Computed values

At the rev-vdW-DF2 level, PtSeS (P2/m) (ordering with P2/m symmetry, 67% of pairs unlike) shows a volume of 20.5 Å³/atom.
At the HSE06+D3 level, Ag4SeF2 (I4/mmm) (in the unit cell of Ag4SF2) shows a calculated band gap of 1.95 eV.
At the optB88-vdW level, Mn (P63/mmc) (at 5 GPa) shows a density of states within about 0.2 eV of the Fermi level of 1.319 states/eV per atom.
According to PBEsol+D3, Ca4As2HBr (R-3m) has a volume of 23.7 Å³/atom.
According to HISS, C10H24Cu2N4O8 (P-1) (at 2 GPa) (remark: not the ground state; doubtful) has a hole mass (harmonic mean over directions) of 2.174 m_e.
At the PBEsol level, Cd2HgZn2Se5 (R3m) shows a volume of 26.0 Å³/atom.
According to PBEsol, Ti2Co3Al (R-3m) has an elastic constant C33 of 338.9 GPa, an elastic constant C44 of 78.91 GPa, a Poisson's ratio (Hill average) of 0.280, a longitudinal speed of sound in a polycrystal of 7.032 km/s, a transverse speed of sound in a polycrystal of 3.886 km/s and an elastic Debye temperature of 557.1 K.
At the PBEsol level, hexagonal SrNiO3 (P63/mmc) (+3% uniaxial strain along [1-100]) shows an energy relative to the unstrained cell of 4.888 meV/atom and a uniaxial stress, positive in tension of 4.351 GPa.
At the MACE-MPA-0 (machine-learned potential) level, WFeCo4Al2 (R-3m) shows an elastic constant C44 of 56.83 GPa, a Poisson's ratio (Hill average) of 0.380, a longitudinal speed of sound in a polycrystal of 5.952 km/s, a transverse speed of sound in a polycrystal of 2.623 km/s and an elastic Debye temperature of 383.8 K.
According to SOGGA, Zr2CuAl (P4/mmm) (remark: without LO-TO splitting) has a highest zone-center phonon of 303 cm-1.
According to PET-OMat-S (machine-learned potential), SrCoGaO6 (P-31c) has a bulk modulus of 85 GPa.
At the PBEsol+D3(BJ) level, AuBiOSe (P4/nmm) shows a density of states within about 0.2 eV of the Fermi level of 0.099 states/eV per atom.
According to PBEsol, Ba7ScBi2O2 (I4/mmm) has a density of states within about 0.4 eV of the Fermi level of 0.842 states/eV per atom.
According to r2SCAN+rVV10, SrPdIn3Ga (Cm) has a density of states within about 0.4 eV of the Fermi level of 0.362 states/eV per atom.
According to r2SCAN, IrTaO4 (P2/c) has an electron effective mass of 0.67 m_e.
At the HSE06+D3 level, S (P21/c) shows a lattice constant a of 10.80 Å, a lattice constant b of 7.474 Å, a lattice constant c of 16.25 Å, a density of 1.899 g/cm³, a mean distance to the nearest neighbour of 2.034 Å and a β of the conventional cell of 129.7 °. Experiment gives S (octahedral (orthorhombic), Fddd) a density of 2.07 g/cm³ (273 K).
According to r2SCAN, HfZr2TiN2 (Amm2) has a volume of 15.0 Å³/atom.
According to r2SCAN, Mg3Hg2SeTe4 (R3m) (+1% biaxial strain in the (0001) plane) has a calculated band gap of 0.75 eV.
According to r2SCAN+rVV10, C10H4N2S2 (P21/c) has a hole mass (harmonic mean over directions) of 2.653 m_e.
At the PBEsol level, Fe7Mo6 μ phase (remark: doubtful) shows a magnetic moment of 0.25 μB/atom.
At the optPBE-vdW level, TiSb3P (Pm) (+3% [010] uniaxial strain) shows a density of states within about 0.2 eV of the Fermi level of 0.731 states/eV per atom, an energy relative to the unstrained cell of 4.548 meV/atom and a uniaxial stress, positive in tension of 1.137 GPa.
At the r2SCAN+rVV10 level, stannite-type CuMn2InSe4 (I-42m) shows an electron effective mass of 0.23 m_e.
At the r2SCAN level, Al5PSb4 (I-4) (at 1.5 GPa) shows a volume of 26.8 Å³/atom.
At the RPA@r2SCAN level, TaB2 (R-3m) shows a formation energy of -0.69 eV/atom. Experiment gives TaB2 (P6/mmm) a formation enthalpy of -0.72274 eV/atom (298 K).